Ti₂ZnGe₃ (Amm2) was studied in AM05 (remark: doubtful: it includes the strain energy of another functional's geometry), where its E_f equals -0.5 eV/atom.
NbCo2Al3 (P4/mmm) was studied in GGA-PBEsol, where its E_f equals -0.5 eV/atom.
Within GGA-PBEsol, Cd₂Pb₂PAs₃ (C2) is found to have an E_f of 0.1 eV/atom.
Within r²SCAN, CaZnTeO₅ (C2/c) is found to have an E_f of -1.9 eV/atom.
Within GGA-PBEsol, Sc₂SiSe (Cmcm) is found to have an E_f of -1.3 eV/atom.
Within HSE, Hf₂CoGe₂ (P4/mbm) (remark: doubtful: it includes the strain energy of another functional's geometry) is found to have an E_f of -0.5 eV/atom.
Co₂Cu₅Al₅ (P3m1) was studied in WC (remark: doubtful: it includes the strain energy of another functional's geometry), where its E_f equals -0.1 eV/atom.
Ba₂TeH₂ (I4/mmm) was studied in HSE, where its E_f equals -1.2 eV/atom.
PtAu (P6₃/mmc) was studied in PET-OMAD-S (machine-learned potential), where its E_f equals 0.0 eV/atom.
Within PET-OMAD-S (machine-learned potential), Cu₁₂AlAg₃ (Immm) is found to have an E_f of 0.0 eV/atom.
Within optB88-vdW, Pd2Au2Ag3 (C2/m) (remark: doubtful: it includes the strain energy of another functional's geometry) is found to have an E_f of -0.1 eV/atom.
Within GGA-PBEsol, ZrSb (Cmcm) is found to have an E_f of -0.8 eV/atom.